First-principles data

- amorphous HfO2 with 6.7 OH per nm², HfCl4 adsorbed on a full inhibitor layer of acetic acid (bound by AcOH + OH* → C2H3O2* + H2O; 6.7 per nm²), less one molecule per cell,, 1.19 nm² cell: r2SCAN+rVV10 (remark: not checked against measurements; one patch of a glass that a learned potential made) non-dissociative adsorption energy (negative if bound) -1.65 eV
- detachment of CH3C(CH)CHC(CH2)CH3 from the Ru adatom of Ru(CH3C(CH)CHC(CH2)CH3)* on Ru(0001), with CH3C(CH)CHC(CH2)CH3 remaining on the surface: r2SCAN+rVV10//rev-vdW-DF2 (remark: this method puts whole depositions too far uphill) ΔE_rxn (species adsorbed separately) -0.49 eV
- wurtzite ZnO in P63mc, vacancy of Zn, net spin 3 μB at charge +1 and 2 μB at charge 0: DD-r2SCAN (0/+) charge transition level above the VBM 0.86 eV, donor ionization energy (0/+) 2.49 eV
- bare C54-TiSi2(001), surface Ti atom (bonded to 2 H and 8 Si, and to C of the adsorbate; level with the adsorbate-free surface's top heavy atom) beside intact adsorbed Pt(MeCp)Me3, coverage 0.64 per nm²: PBEsol ΔSCF on r2SCAN+rVV10 geometries (remark: its lab check passed, but had no case like this; the thin slab distorts; the surface is metastable, as it has a lower form; partly dissociated, with a bond stretched by over 18%; at best metastable, as a reacted form is lower) Ti 2p3/2 chemical shift referenced to the substrate's own Ti 2p3/2 line 0.63 eV
- B-doped stepped Mo(321) (one dopant atom on the Mo site 4.0 Å below the surface): rev-vdW-DF2 (remark: this method missed its lab check on pure metals) B-on-Mo defect formation energy E_f (chemical potentials: gas-phase BH3 − 3/2 H2 for B, elemental solid for Mo) 0.88 eV
- bare W(110), reaction [S]* + Ta(NtBu)(NMe2)3 → NMe2* + [S]Ta(NtBu)(NMe2)2* (Ta(NtBu)(NMe2)3 = (tert-butylimido)tris(dimethylamido)tantalum) at a full inhibitor layer of butanethiol (bound by BuSH → C4H9* + S* + ½ H2; 2.7 per nm²), 1.48 nm² cell: rev-vdW-DF2//r2SCAN+rVV10 (remark: not checked against measurements; from a constrained structure, not a true saddle) transition-state energy relative to the separated reactants 1.37 eV, transition-state energy relative to the adsorbed state 2.19 eV
- amorphous In-Ga-Zn-O (In:Ga:Zn = 3:1:2), O atom (neighbours In at 2.11 Å (which has 4 O), In at 2.19 Å (6 O), In at 2.22 Å (6 O), In at 2.35 Å (6 O); 2.61 Å from the defect) at an O vacancy (charge +1; the missing O was bonded to 2 In and 1 Ga; nearest metals Ga at 1.7 Å, In at 2.2 Å, In at 2.4 Å, Ga at 3.2 Å and Zn at 3.4 Å): DFT-r2SCAN (remark: a learned potential made the glass; it may ionize in a larger cell; this form is never the stable one in HSE06) s-orbital spin population in the atom's PAW sphere 0.009 electrons, p-projected spin density integrated over the atomic PAW sphere 0.084 electrons
- HCHO(ads) → HCO(ads) + H(ads) on Al-terminated Al3Ta(110): harmonic transition-state theory on r2SCAN+rVV10//rev-vdW-DF2 (remark: the same calculation in rev-vdW-DF2 missed its lab check on barriers) 200 °C forward rate constant, log10(k/s⁻¹) 3.6, 300 °C forward rate constant, log10(k/s⁻¹) 5.4, 400 °C forward rate constant, log10(k/s⁻¹) 6.6, log10 of the reactive uptake coefficient per gas-surface collision at T = 300 °C 0.0
- 3C-GaP, gallium–phosphorus divacancy (Va(Ga)–Va(P)), charge +1, spin 1/2, about Cs symmetry, nucleus: P with 3 Ga at 2.35 Å, with the most spin: r2SCAN on HSE06 geometries (remark: the isotropic part lacks core polarization) isotropic ³¹P hyperfine coupling constant 506 MHz, ³¹P anisotropic hyperfine coupling constant b (A∥ = a + 2b) 181 MHz
- amorphous In-Ga-Zn oxide (In:Ga:Zn = 1:1:4), O atom (bonded to 2 In and 2 Zn; 3.51 Å from the defect) at an O vacancy (charge +2; the missing O was bonded to 2 In, 1 Ga and 1 Zn; nearest metals In at 1.9 Å, Zn at 2.0 Å, Ga at 2.4 Å, In at 2.6 Å and Zn at 3.2 Å): HSE06 on r2SCAN geometries (remark: such values missed their lab check; a learned potential made the glass) nuclear quadrupole coupling constant C_Q of ¹⁷O 2.98 MHz
- amorphous oxide of In and Zn in the atomic ratio 1:5, In atom (bonded to 6 O; 2.54 Å from the defect) at interstitial H (charge -1; as H on metal; nearest metals Zn at 1.7 Å, Zn at 1.9 Å, In at 2.5 Å, Zn at 2.6 Å and Zn at 2.7 Å): LAK on r2SCAN geometries (remark: such values missed their lab check, which had only other elements; a learned potential made the glass; usually not the lowest form at this charge) indium-115 quadrupolar coupling C_Q 117 MHz
- interstitial H near the interface of HfO2/SiO2 on Si(110), 2.3 Å into the amorphous HfO2 from interface 3, the second interface of SiO2 with HfO2, bonded to 1 O at charge +1, bonded to 3 Hf at charge -1: DFT-HSE06 (remark: one site in one model) net spin polarization N↑ − N↓ in charge state 0 1 Bohr magnetons, d(H–Hf), shortest bond of the H atom, q = 0 2.317 angstrom, IAO partial charge on H (charge state 0) 0.06 e, maximum Hirshfeld spin moment on a single atom (H), charge state 0 0.57 Bohr magnetons
- SiCl3CH3 on Si-terminated MnP-type RhSi(011), axes b < a < c: r2SCAN+rVV10//rev-vdW-DF2 (remark: the same calculation in rev-vdW-DF2 missed its lab check on binding energies) ΔG_ads (harmonic approximation, 200 °C, 10 Pa) 0.67 eV, ΔG_ads (harmonic approximation, 300 °C, 10 Pa) 0.91 eV, ΔG_ads (harmonic approximation, 400 °C, 10 Pa) 1.14 eV
- Si44N62H26 supercell representing amorphous SiN:H with 20 at% H, one NH3 molecule, guest in the most stable position of one cell, its centre 2 Å from the nearest atom of the empty glass, nearest guest–host pair N–H at 1.86 Å: rev-vdW-DF2 on r2SCAN+rVV10 geometries (remark: not checked against measurements; the glass is a bond-switching model; for the intact gas, which may also react with the glass) energy of solution from the gas phase (negative if energetically favourable) -0.73 eV
- Si(100)-(2×1) passivated with one H per dimer atom (two per dimer), etch step (*Si)2SiF2 + H2O(g) → (*Si)SiF2(OH) + *SiH (H2O breaking the Si-Si back bond; once the site has reacted with 1 HF), surface unit cell of 1.18 nm²: r2SCAN+rVV10 interatomic Si-O distance in the activated complex (bond made by the reaction) 1.79 angstrom, interatomic Si-H distance in the activated complex (bond made by the reaction) 2.11 angstrom, O-H separation at the saddle point (bond broken in the reaction) 1.02 angstrom, Si-Si interatomic distance at the saddle point, a bond the reaction breaks 3.24 angstrom, lower bound on the imaginary frequency of the transition state 174 cm⁻¹
- gaseous V(NH2), name: amidovanadium: B2GP-PLYP-D3(BJ)//ωB97X-D3(BJ) (remark: not checked against measurements) vertical ionization energy 6.49 eV, adiabatic ionization energy (AIE) 6.47 eV, vertical electron affinity (VEA) 0.54 eV, adiabatic electron affinity Eea 0.58 eV, anion vertical electron detachment energy (VEDE) 0.59 eV
- dysprosium-doped Hf0.5Zr0.5O2, monoclinic P21/c polymorph, 6.25% cation-site substitution, 1.56% of O sites vacant as compensation, unstressed, disorder represented by a single Hf15Zr15Dy2O63 quasirandom cell: r2SCAN+rVV10 mass density 7.937 g/cm³, effective phonon frequency of the polar modes 344 cm⁻¹
- SiO2 (amorphous), one Xe atom, closest guest–host pair Xe···O at 2.93 Å, in one cell's bottleneck, bounded by a ring of 9 Si plus 9 O and centred 2.59 Å from the nearest atom of the glass without the guest: transition-state theory on r2SCAN+rVV10 (remark: not checked against measurements; a learned potential made the glass; uncertain by an order of magnitude or more; a real film may be far more permeable) decimal logarithm of the permeability P (mol m⁻¹ s⁻¹ Pa⁻¹) of that simulation cell in the dilute-gas limit at 25 °C -26.4, decimal logarithm of the permeability P (mol m⁻¹ s⁻¹ Pa⁻¹) of that simulation cell in the dilute-gas limit at 200 °C -21.9, decimal logarithm of the permeability P (mol m⁻¹ s⁻¹ Pa⁻¹) of that simulation cell in the dilute-gas limit at 400 °C -19.6, decimal logarithm of the permeability P (mol m⁻¹ s⁻¹ Pa⁻¹) of that simulation cell in the dilute-gas limit at 900 °C -17.3
- Al in #225, tensile loading in the [211] direction, uniaxial stress state: DFT-r2SCAN initial modulus of elasticity 117 GPa
- a-In2O3, O atom (neighbours In at 2.04 Å (which has 5 O), In at 2.12 Å (6 O), In at 2.13 Å (5 O); 2.6 Å from the defect) at an O vacancy (charge +2; the missing O was bonded to 4 In; nearest metals In at 2.3 Å, In at 2.5 Å, In at 2.5 Å, In at 2.6 Å and In at 3.1 Å), 1 eV smearing, energy calibration from the experimental ZnO peak position: r2SCAN with a full core hole (remark: such values missed their lab check; a learned potential made the glass) onset energy of the oxygen K-edge NEXAFS spectrum at the 0.25 Mb level 531.23 eV, E_centroid (O K-edge XAS, 528–548 eV) 538.35 eV, location of the 1st of 3 maxima in the O K-edge absorption cross-section 533.0 eV, E_peak (O K-edge XAS, 2nd of 3 peaks) 536.7 eV, position of the 3rd of 3 oxygen K-edge X-ray absorption peaks 545.2 eV
- the reaction SiCl3OC(CH3)(CHC(CH3)(O))* → SiCl2OC(CH3)(CHC(CH3)(O))* + Cl* on Ni/Si-terminated NiSi(111): harmonic transition-state theory on optB88-vdW//rev-vdW-DF2 (remark: the same calculation in rev-vdW-DF2 missed its lab check on barriers; a lower, chelated state may have been missed; the saddle is mainly another motion than the bond's breaking) 200 °C forward rate constant, log10(k/s⁻¹) 1.3, 300 °C forward rate constant, log10(k/s⁻¹) 3.2, 400 °C forward rate constant, log10(k/s⁻¹) 4.5
- Bi-doped Ge (Fd-3m, 2.0×10²⁰ cm⁻³, 0.463 at.% substitutional Bi), periodically doped with neutral impurities, r2SCAN cell parameters from before doping, excluding SOC, CB edge read at the L point: TASK on r2SCAN geometries (remark: the same calculation in HSE06 missed its lab check) band-filling shift of the absorption edge for as many electrons in the rigid bands of the dopant-free host 0.299 eV, optical effective mass of the undoped host in the rigid-band approximation at the same electron concentration 0.140 mₑ, unscreened ħω_p (undoped host, rigid bands, same electron concentration) 1.41 eV
- amorphous oxide of In and Ga in the atomic ratio 3:1, In atom (bonded to 6 O at 2.11 to 2.43 Å), quenched, defect-free, sample ID 3: r2SCAN with semicore states (remark: such values missed their lab check, which had only other elements; a learned potential made the glass) indium-115 quadrupolar coupling C_Q 246 MHz
- gas-phase dissociative electron attachment e⁻ + nPr → CH3CH2CH⁻ + H, parent molecule: propyl radical: B2GP-PLYP-D3(BJ)//ωB97X-D3(BJ) (remark: not checked against measurements) thermodynamic threshold (T = 0 K) 4.10 eV